First-principles data

Task: estimate the r²SCAN+rVV10 result for Ge<sub>2</sub>Sb<sub>4</sub>SeTe<sub>7</sub> (#1).
Answer: lattice parameter along the a axis 4.214 Å, lattice constant b 7.288 Å and lattice constant c 14.12 Å

Task: estimate the PBEsol result for In<sub>4</sub>Al<sub>2</sub>N<sub>5</sub>P (#8).
Answer: lattice parameter along the a axis 18.30 Å, lattice constant b 3.412 Å and lattice constant c 5.777 Å